Computed values

Within HSE, Hg4MgSTe4 (I-4m2, No. 119) is found to have a calculated electronic band gap of 0.6 eV.

Sc3Pd2Sn4 intermetallic (P-6, No. 174) was studied in r²SCAN, where its calculated electronic band gap equals 0.0 eV.

Al4AsGa3P6 (R3m, No. 160) was studied in GW (G0W0 from r2SCAN), where its calculated electronic band gap equals 1.9 eV.

Within HSE, AlGeMn2Pt2Ti2 (P-4m2, No. 115) is found to have a calculated electronic band gap of 0.0 eV.